Computed values

monoclinic Cs2LaBiTe4 in P2/m, monoclinic was studied in PET-MAD-S 1.6 (machine-learned potential), where its volume equals 42.3 Å³/atom.

Within r2SCAN, trigonal Ag2AuSn2 in P3m1, trigonal is found to have a resistivity times mean free path, ρλ (along c) of 19.93 10⁻¹⁶ Ω m².

Within MACE-MPA-0 (machine-learned potential), cubic TaIr2In in Fm-3m, cubic is found to have an elastic constant C11 of 55.16 GPa, an elastic constant C12 of 232.7 GPa and an elastic constant C44 of 77.77 GPa.

orthorhombic Sr2Ag in Pnnm, orthorhombic was studied in HSE06, where its bulk modulus equals 17 GPa.

Within PET-OMat-S (machine-learned potential), rhombohedral IrCo4 in R-3m, rhombohedral is found to have a lowest optical phonon at the zone centre (negative if imaginary) of 74.66 cm⁻¹.

Within HSE06, PbCd3SeTe3 in Pmm2 is found to have an electron effective mass of 0.27 m_e.

monoclinic BaAgI2Br in C2, monoclinic was studied in GW (G0W0@r2SCAN), where its computed band gap equals 4.63 eV.

In2GaP3 in I-4m2 (-2.25% biaxial strain in the (001) plane) was studied in LDA, where its energy relative to the unstrained cell equals 8.534 meV/atom and its mean in-plane stress, positive in tension equals -2.595 GPa.